{"compound": "GeSn2C2", "space_group": "Imm2", "system": "at 0.5 GPa", "method": "rev-vdW-DF2", "mean atomic volume [Å3/atom]": 17.4}